gaseous SiCl2I2 was studied in ωB97X-D3(BJ), where its dipole moment equals 0.53 D.
One N2 molecule in InGaZnO4 (amorphous) (at one cell's bottleneck, in a ring of 4 Ga, 1 In, 1 Zn and 6 O atoms, centred 1.24 Å from the nearest atom of the undisturbed glass, closest contact N to O 2.04 Å) was studied in r2SCAN+rVV10 (remark: a learned potential made the glass; bonds of the glass change; a lower path may be missing), where its length of the hop over the barrier equals 1.9 Å, its largest net move of an atom of the glass in the hop over the barrier equals 1.8 Å, its barrier of that single hop from its shallower side (at coarser settings) equals 1.16 eV and its barrier of that single hop from its deeper side (at coarser settings) equals 1.49 eV.
the aqueous cleavage of the Si-O bond of Si(NH2)3-OSiH3 (a cluster model of silicon oxynitride) by H2PO4⁻ (3 further explicit waters, etchant at 1 mol/L, an alternative to the lowest path found, associative path) was studied in ωB97M-V/SMD//B3LYP-D4 (remark: this method missed its lab check), where its Gibbs energy barrier at 25 °C (largest rise from the reactants or any minimum reached first) equals 98.4 kJ/mol.
The ligand transfer F* + SOCl2 → Cl* + SOFCl, which hands Cl to a top Al atom (originally bonded to 4 F and 2 O) on a-AlOF (1.39 nm² cell) was studied in RPBE//r2SCAN+rVV10 (remark: not checked against measurements; one site of one small amorphous model; the starting site has a lower form), where its adsorption energy before reaction (negative if bound) equals 0.26 eV, its reaction energy (from the separated reactants to the separated products) equals 0.45 eV and its reaction energy (from the separated reactants to the adsorbed products, before desorption) equals 1.53 eV.
Within RPBE, the Si adatom on Si-terminated C11b MoSi2(001) (ideal cut, lowest-energy termination) (remark: not checked against measurements; this ideal face wouldn't be stable in equilibrium; may not be converged with the cell's size) is found to have an effective formation energy (against the bulk, stoichiometric crystal at 300 °C) of -0.51 eV.
Within r2SCAN+rVV10, a 6-cation-layer (0001) free-standing slab of La2O3 in the hexagonal P-3m1 phase (indexed on a 3.9 × 3.9 × 6.1 Å cell, 2×2 cell, bare, doped with 2 Sr for La and 1 O vacancy per 53 Å² cell, dopants in the middle layers) (remark: not checked against measurements; the k-mesh can miss a band edge) is found to have an ionisation energy (face with the higher vacuum level) of 5.69 eV, an ionisation energy (face with the lower vacuum level) of 5.47 eV, an electron affinity (face with the higher vacuum level) of 2.02 eV, an electron affinity (face with the lower vacuum level) of 1.80 eV and a computed band gap (counting any surface states) of 3.67 eV.
Within RPBE//r2SCAN+rVV10, the reaction HF(g) → HF(surface, split or whole) on α-quartz SiO2(10-10) with 7.6 vicinal silanols per nm², after adsorbing 3.1 HF per nm² (1.31 nm² cell) (remark: not checked against measurements) is found to have a mean reaction energy (from zero up to this coverage) of -0.49 eV and a mean reaction energy (from 1.5 per nm² up to this coverage) of -0.59 eV.
The band of the symmetric C-H stretch of CH2 bonded to C and N (mixed with the symmetric C-H stretch of CH3 bonded to N; one mode per cell) at the reacting site before the step N-Hf(NH2)(NEtMe)2* + NH3 → N-Hf(NH2)2(NEtMe)* + HNEtMe (earlier: Hf(NEtMe)4 binds at N-H and loses NEtMe as HNEtMe, then NH3 replaces the grafted group's NEtMe with NH2, releasing HNEtMe) on NH2/NH-terminated β-Si3N4(0001) (6.0 NH2 nm⁻², 6.0 NH nm⁻²) (1.5 nm² cell) was studied in rev-vdW-DF2, where its mean length of the stretching bonds equals 1.116 Å.
The Si_Hf–Nb_Hf complex in m-HfO2 (net spin 1 μB at charge -2 and 2 μB at charge -3) was studied in DFT-HSE06 (remark: may be a broken-symmetry spin state; the pair isn't bound at some charges), where its mass-weighted displacement ΔQ between the charge states (-2/-3) equals 1.80 amu^½ Å and its largest displacement of an atom between the charge states (-2/-3) equals 0.12 Å.
Within r2SCAN+rVV10, an O atom (bonded to H and C; donating an H bond to O) of intact adsorbed CF3COOH on pristine (101) facet of anatase TiO2 (coverage 0.86 per nm²) is found to have a bond length O-H of 1.05 Å, a bond length O-C of 1.28 Å, a hydrogen-bond length from H to its acceptor (donated to O) of 1.45 Å and a height above the adsorbate-free surface's top heavy atom of 1.9 Å.
TiBr3Cl + HCl → TiBr2Cl2 + HBr (gas-phase protonolysis) was studied in ωB97X-D3(BJ), where its Ti-Cl distance (new bond in the first product) equals 2.15 Å, its Ti-Cl Mayer bond order (new bond in the first product) equals 1.22, its Hirshfeld charge on the Ti in the first product equals 0.36 e, its H-Br distance (new bond in the second product) equals 1.42 Å and its H-Br Mayer bond order (new bond in the second product) equals 0.99.
An O atom (bonded to 1 In and 2 Ga; 3.83 Å from the defect) at an O vacancy (charge 0; the missing O was bonded to 1 Ga and 3 Zn; nearest metals Zn at 1.5 Å, Ga at 2.2 Å, Zn at 2.4 Å, Zn at 2.6 Å and Ga at 3.1 Å) in a-In–Ga–Zn–O with cation ratio In:Ga:Zn = 1:3:6 was studied in DFT-r2SCAN (remark: not checked against measurements; a learned potential made the glass; it may ionize in a larger cell; with the core hole its sign may differ), where its initial-state O 1s binding-energy shift (relative to its element's mean in the defect-free film) equals 0.26 eV and its initial-state O 1s binding-energy shift (relative to the same atom without the defect) equals 0.04 eV.
An O atom (bonded to 2 Ga and 1 Zn at 1.87 to 1.97 Å) in amorphous Ga-Zn mixed oxide with a molar Ga-to-Zn ratio of 5:1 (defect-free, quenched sample 3) was studied in HSE06 on r2SCAN geometries (remark: such values missed their lab check; a learned potential made the glass), where its quadrupole coupling C_Q of ¹⁷O equals 5.96 MHz.
Within harmonic transition-state theory on r2SCAN+rVV10//rev-vdW-DF2, the reaction Si2H6* + Cl* → SiH3SiH2* + HCl* on Ni-terminated δ-Ni2Si(100) (axes b < a < c) precovered with 5.7 Cl per nm² (1.05 nm² cell) (remark: the same calculation in rev-vdW-DF2 missed its lab check on clean surfaces' barriers; an adsorbed state may be short-lived; the layer rearranges into a higher form than its reference, and a lower one may exist; an adsorbate has partly split) is found to have a log10 of the backward rate constant in s⁻¹ (300 °C, per site at unit coverages) of -1.8.
Within transition-state theory on HSE06-D3(BJ)//r2SCAN+rVV10, the etch step CH3Cl(g) → CH3 (on 1 O) + Cl (on 1 Al), with the surface's O-Al and O-Al formed (CH3Cl breaking its C-Cl bond) on clean α-Al2O3(0001) (1.37 nm² cell) (remark: not checked against measurements) is found to have a log10 of the rate of crossing the barrier in s⁻¹ (from the gas at 1 Torr, per free site, 250 °C) of -2.0, a log10 of the rate of crossing the barrier in s⁻¹ (from the gas at 1 Torr, per free site, 600 °C) of -0.5, a log10 of the rate constant of crossing the barrier in s⁻¹ (from the adsorbed state, 25 °C) of -9.4, a log10 of the rate constant of crossing the barrier in s⁻¹ (from the adsorbed state, 250 °C) of -0.3 and a log10 of the rate constant of crossing the barrier in s⁻¹ (from the adsorbed state, 600 °C) of 4.6.
Within HISS + transition-state theory with a kT/h prefactor, an N vacancy near the Si3N4/polar-Al0.25Ga0.75N interfaces (5.3 Å into the amorphous Si3N4 from interface 2, the N face, (000-1), of Al0.25Ga0.75N against Si3N4, total charge +2, reaction: H in the N vacancy → the vacancy + H on a nearby anion) (remark: one path at one site in one model; a route with other bond changes is lower; the products have a lower arrangement; not checked against measurements) is found to have a log10 of the zero-point-corrected reverse rate per second (at 125 °C) of -3.5 and a log10 of the zero-point-corrected reverse rate per second (at 400 °C) of 3.4.
A surface Zn atom (bonded to 3 O, and to N of the adsorbate; level with the adsorbate-free surface's top heavy atom; one of 2 alike) beside the adsorbed product of the step Zr(NMe2)4 → Zr(NMe2)3* + NMe2* on clean wurtzite ZnO(10-10) (coverage 0.75 per nm²) was studied in r2SCAN on r2SCAN+rVV10 geometries (remark: the product may have lower forms), where its Bader charge of Zn (ground state) equals 1.24 e, its Bader charge of Zn (with the core hole, counting its charge) equals 1.80 e and its range of the initial-state Zn 2p3/2 shifts over the like atoms (highest less lowest) equals 0.17 eV.
Within LAK ΔSCF on r2SCAN geometries, amorphous In-Zn oxide (In:Zn = 1:2) (defect-free) (remark: such values missed their lab check; a learned potential made the glass) is found to have a change in the mean binding-energy difference O 1s less In 3d (relative to crystalline In2O3, mean over 7 quenched samples) of -0.04 eV, a change in the mean binding-energy difference O 1s less In 3d (relative to crystalline In2O3, lowest of 7 quenched samples) of -0.09 eV, a change in the mean binding-energy difference O 1s less In 3d (relative to crystalline In2O3, highest of 7 quenched samples) of 0.04 eV, a scatter (1σ) of the change in the mean binding-energy difference O 1s less In 3d (over 7 quenched samples) of 0.05 eV, a change in the mean binding-energy difference O 1s less Zn 2p (relative to crystalline ZnO, mean over 7 quenched samples) of -0.52 eV and a change in the mean binding-energy difference O 1s less Zn 2p (relative to crystalline ZnO, lowest of 7 quenched samples) of -0.62 eV.
C on N's site next to Zr on Al's site in wurtzite AlN (space group P63mc) (charge -1, spin 1/2, about Cs symmetry, nucleus: N with 4 Al at 1.89 to 1.91 Å, 3.52 Å from the atom with the most spin) was studied in DFT-HSE06 (remark: rough, as it's sensitive to the k-mesh), where its isotropic ¹⁴N hyperfine coupling a equals 4.42 MHz and its axial ¹⁴N hyperfine coupling b (A∥ = a + 2b) equals 0.23 MHz.
Within ωB97M-V/SMD//B3LYP-D4, the reaction of H3PO4 with Si(OH)2F–OSiH3 (model compound for SiO2) that cleaves the Si–O linkage in aqueous solution (2 further explicit waters, etchant at 1 mol/L, associative path) (remark: this method missed its lab check) is found to have a Gibbs energy barrier at 25 °C (largest rise from the reactants or any minimum reached first) of 55.4 kJ/mol, a log10 of the Eyring rate per bond in s⁻¹ (25 °C, 1 mol/L of etchant) of 3.1 and a log10 of the second-order Eyring rate constant per bond in L mol⁻¹ s⁻¹ (25 °C, dilute limit) of 3.1.
a-SiOC with 9% C and no H, with a single Mg interstitial (charge 0, mean over cells) was studied in HSE06 on r2SCAN geometries (remark: not checked against measurements; the glass is a bond-switching model; a lower path may be missing), where its barrier to migrate 10 Å from its lowest site equals 2.95 eV.
N on C's site next to S on C's site in 4H-SiC (space group P63mc) (in its lowest form at each charge) was studied in DFT-HSE06 (remark: the pair may not be bound; not checked against measurements), where its lowest principal value of the elastic dipole (positive if it expands the crystal) (charge +2, Fermi level at the valence band top) equals 5.1 eV, its middle principal value of the elastic dipole (positive if it expands the crystal) (charge +2, Fermi level at the valence band top) equals 13.2 eV and its highest principal value of the elastic dipole (positive if it expands the crystal) (charge +2, Fermi level at the valence band top) equals 15.1 eV.
the reaction Rh(MeCp)(chd)* → Rh(MeCp)* + chd* on Rh(211) precovered with 7.9 O per nm² (1.78 nm² cell, chd: 1,3-cyclohexadiene) was studied in harmonic transition-state theory on rev-vdW-DF2 (remark: this method missed its lab check on clean surfaces' barriers; the barrier may be too high, as the path starts above the reactants' lowest state; the surface itself rearranges; the layer rearranges into a higher form than its reference, and a lower one may exist; may be too fast, as any rise to the separated fragments isn't counted), where its log10 of the reaction probability per collision from the gas (300 °C, if the layer doesn't block it) equals -4.5.
Within DFT-HSE06, the S_Si–Pt_Si complex in diamond cubic Si (charge -1, spin 1/2, about Cs symmetry, nucleus: Si with 4 Si at 2.36 to 2.39 Å, 4.03 Å from the atom with the most spin, mean of 2 alike) (remark: this charge is never the stable one) is found to have a net spin on the atom (in its Voronoi cell) of 0.017 electrons, a net s spin on the atom (in its PAW sphere) of 0.002 electrons and a net p spin on the atom (in its PAW sphere) of 0.006 electrons.
Within B3LYP-D4/C-PCM with no outer waters, [Pt(HSO4)(H2O)3]+ in water (square planar, singlet, ligand bound by 1 sulfuryl O, protonated at sulfuryl O; ligand, in any protonation state: sulfate) is found to have a highest harmonic wavenumber of 3755 cm-1.
the aqueous-phase oxidation of Zn(OH)(H2O)2-SeH (a model cluster for ZnSe) with Br2 at the Zn-Se bond (3 further explicit waters, etchant at 1 mol/L, multistep oxidation) was studied in ωB97M-V/C-PCM//B3LYP-D4 (remark: this method missed its lab check; in ωB97M-V/SMD it lies below a neighboring minimum, so is no barrier from that side; includes the metal's uptake of water; the metal may hold too few waters), where its Gibbs energy of the second transition state relative to the separated reactants (Zn-Se breaks and Br-Br breaks, 25 °C) equals -61.4 kJ/mol.
Cl trapped at a vacancy of Mo in MoP (space group P-6m2) (Cl next to 2 Mo and 6 P, including the vacancy's formation, Cl taken from HCl with release of H2, removed Mo referred to the pure element) was studied in r2SCAN+rVV10 on rescaled r2SCAN geometries (remark: not checked against measurements), where its solution energy (without zero-point energy) equals 5.98 eV and its solution energy (with zero-point energy from r2SCAN) equals 5.99 eV.
interstitial O in non-crystalline Ga-Zn oxide of metal ratio Ga:Zn = 1:5 (at a site where it rests at charge 0 as a peroxide ion, with O bonded to Zn at 2.02 Å, Zn at 2.03 Å, Zn at 2.10 Å, and O bonded to Zn at 1.96 Å, Zn at 2.16 Å) was studied in DD-PBE0 (remark: a learned potential made the glass; not checked against measurements, and a related check on crystals missed; a single hole may be bound too weakly; one site in one model; a lower form exists; includes a lasting rearrangement of the glass), where its transition level below conduction band (-1/-2) equals 1.97 eV and its transition level above valence band (-1/-2) equals 1.57 eV.
Within HSE06 ΔSCF on r2SCAN+rVV10 geometries, a surface Y atom (bonded to 5 O, and to Cl of the adsorbate; 0.9 Å below the adsorbate-free surface's top heavy atom; one of 3 alike) beside reacted HCl (split into Cl (on Y) and H (on O)) on Y2O3(111) (bixbyite, clean surface) (coverage 0.52 per nm²) (remark: its lab check passed, but had no case like this; its calibration, in a metal, may not carry over; other products may be lower; less sure for a transition metal in a compound) is found to have a core-level Y 3d5/2 binding energy (from the vacuum level of the adsorbate-free surface, calibrated to one measured line) of 161.19 eV.
Within TASK, near-interfacial O_i defect in an a-HfO2/a-InGaZn4O7 stack (1.0 Å into the amorphous InGaZn4O7 from interface 2, bonded to 2 O at charge +2, bonded to 2 Hf + 1 Zn at charge -2) (remark: one site in one model; one charge is only metastable; the glass itself may hold the carrier; the defect moves or rebonds away from this site; the same calculation in HSE06 missed its lab check) is found to have a transition level above valence band of amorphous InGaZn4O7 (+1/0) of -0.06 eV.
near-interface N vacancy in Al2O3/GaN(0001) (4.1 Å into the GaN from interface 1, the Ga face, (0001), of GaN against Al2O3) was studied in DFT-r2SCAN (remark: one site in one model; shallow levels aren't counted), where its stable charge with the Fermi level at the VBM of GaN equals 1 e and its stable charge with the Fermi level at the CBM of GaN equals 0.00 e.
Within HSE06 (partly with r2SCAN force constants) + T-matrix and Boltzmann transport, the point defect Cu_Ga in corundum-type Ga2O3 (neutral, 2 unpaired electrons, 1e20 defects/cm³) (remark: the same calculation in r2SCAN missed its lab check; leaves out scattering by the defect's spin or reorientation) is found to have a lattice thermal conductivity at 300 K (perpendicular to c) of 14.0 W/(m K) and a lattice thermal conductivity at 300 K (along c) of 15.4 W/(m K).